We ran r²SCAN+rVV10 and r²SCAN on CaLaAgTe3 [P21/m] and found that its mean longitudinal polar phonon is 21 meV.

When MgTe2O5 [Pbcn] is calculated with r2SCAN meta-GGA, the mean longitudinal polar phonon is 52 meV.

We ran r²SCAN+rVV10 and r²SCAN on AlPSe2S2 [P222] and found that its mean longitudinal polar phonon is 50 meV.

When Sr4SbAsO [I4mm] is calculated with r²SCAN+rVV10 and r²SCAN, the mean longitudinal polar phonon is 25 meV.

We ran r²SCAN+rVV10 and r²SCAN on AlPSe4 [C2/c] and found that its mean longitudinal polar phonon is 44 meV.

When CaNb2O4 [Pbcm] is calculated with r2SCAN meta-GGA, the mean longitudinal polar phonon is 57 meV.

We ran r²SCAN+rVV10 and r²SCAN on Bi2GeTe4 [R-3m, No. 166] and found that its mean longitudinal polar phonon is 14 meV.

We ran r²SCAN+rVV10 and r²SCAN on BaCa2As2 [P-3m1, No. 164] and found that its mean longitudinal polar phonon is 22 meV.

We ran r2SCAN meta-GGA on cubic BaSnO3 [Pm-3m] and found that its mean longitudinal polar phonon is 58 meV.

When Sr5As3F [I4/mcm, No. 140] is calculated with r²SCAN+rVV10 and r²SCAN, the mean longitudinal polar phonon is 20 meV.

We ran r²SCAN+rVV10 and r²SCAN on TlSmTe2 [R-3m, No. 166] and found that its mean longitudinal polar phonon is 16 meV.

We ran r²SCAN+rVV10 and r²SCAN on Te2SeO7 [Pmn21, No. 31] and found that its mean longitudinal polar phonon is 54 meV.

When Ba4Hf3O10 [I4/mmm, No. 139] is calculated with r2SCAN meta-GGA, the mean longitudinal polar phonon is 64 meV.

When FeB2 [Pnma] is calculated with r2SCAN meta-GGA, the mean longitudinal polar phonon is 77 meV.

We ran r²SCAN+rVV10 and r²SCAN on Sr2MgSbAs [Cmc21] and found that its mean longitudinal polar phonon is 23 meV.

When TiSnO4 [I41md, No. 109] is calculated with r2SCAN meta-GGA, the mean longitudinal polar phonon is 74 meV.

We ran r2SCAN meta-GGA on LiGaSe2 [Pna21, No. 33] and found that its mean longitudinal polar phonon is 36 meV.

We ran r2SCAN meta-GGA on AgInSiS4 [I-4, No. 82] and found that its mean longitudinal polar phonon is 28 meV.

When WTe2 [P-6m2, No. 187] is calculated with r²SCAN+rVV10 and r²SCAN, the mean longitudinal polar phonon is 26 meV.

We ran r2SCAN meta-GGA on Lu4Hf3O12 [P-1, No. 2] and found that its mean longitudinal polar phonon is 70 meV.

We ran r2SCAN meta-GGA on MgSc2O4 [Fd-3m] and found that its mean longitudinal polar phonon is 83 meV.

When InAl2N3 [Cmc21] is calculated with r2SCAN meta-GGA, the mean longitudinal polar phonon is 89 meV.

When AgZnGaS3 [Cm, No. 8] is calculated with r2SCAN meta-GGA, the mean longitudinal polar phonon is 39 meV.

We ran r2SCAN meta-GGA on ZnBeSe2 [Pna21] and found that its mean longitudinal polar phonon is 40 meV.

When Ba2GeS4 [Pnma, No. 62] is calculated with r²SCAN+rVV10 and r²SCAN, the mean longitudinal polar phonon is 23 meV.

We ran r²SCAN+rVV10 and r²SCAN on SeO2 [P42/mbc] and found that its mean longitudinal polar phonon is 66 meV.

When Ge2P2S6 [Pc] is calculated with r²SCAN+rVV10 and r²SCAN, the mean longitudinal polar phonon is 25 meV.

When In2Se2S [C2/m] is calculated with r²SCAN+rVV10 and r²SCAN, the mean longitudinal polar phonon is 28 meV.

When BiTeCl [P63mc, No. 186] is calculated with r²SCAN+rVV10 and r²SCAN, the mean longitudinal polar phonon is 20 meV.

We ran r2SCAN meta-GGA on CuAl2AsSe2 [I-4m2, No. 119] and found that its mean longitudinal polar phonon is 42 meV.

When Sr3InP3 [Pnma, No. 62] is calculated with r²SCAN+rVV10 and r²SCAN, the mean longitudinal polar phonon is 31 meV.

When CoSbS [Pbca, No. 61] is calculated with r2SCAN meta-GGA, the mean longitudinal polar phonon is 31 meV.